* GaN, gallium-on-nitrogen antisite (Ga_N), charge +1, spin 3/2, about C3v symmetry, nucleus: N with 4 Ga at 1.92 to 1.95 Å, 3.23 Å from the atom with the most spin, mean of 3 alike: HSE06 ¹⁴N principal hyperfine coupling constant (smallest in magnitude) 4.22 MHz, nitrogen-14 hyperfine interaction tensor eigenvalue with the middle absolute value 4.24 MHz, ¹⁴N HFC tensor principal value of greatest magnitude 8.40 MHz, core contribution to A_iso(¹⁴N) -1.26 MHz